compound & case & theory & remark & excess energy over a mechanical mixture of 0.875 perovskite SrTiO3 and 0.125 perovskite YAlO3 [meV per formula unit] \\
\hline
perovskite SrTiO3:Y,Al (1 Y_Sr + 1 Al_Ti per 8 f.u.) & one quasi-random cell, stress-free & LDA & not checked against measurements & 88.6 \\